First-principles data

[GGA-PBEsol] As2 Ba1 Pd2 in No. 10, neutral Vac_Pd, 30-atom supercell, elemental reference states: E_f = 0.90 eV
[rVV10] Sc2Ge2Se2S3 in P3m1: hole eff. mass (directional harmonic avg.) = 0.733 m_0, highest phonon frequency at q = 0 for the cell used in the calculation = 312.8 1/cm
[WC] ordered Sn0.5Si0.5O2 in No. 65, Bi_Sn, on 1 of 4 sublattice sites (remark: doubtful): net spin magnetic moment per cell = 0.260 Bohr magnetons, maximum site-projected spin moment = 0.056 Bohr magnetons
[LAK] Co2 Fe3 Ni1 in No. 123, Pt_Fe (next to 4 Co, 6 Fe and 4 Ni), 16.7% Pt-doped: DOS within ~0.4 eV of EF = 0.469 states/eV per atom, spin polarization near EF = -51.57 %, net spin magnetic moment per cell = 24.06 Bohr magnetons, maximum site-projected spin moment = 3.271 Bohr magnetons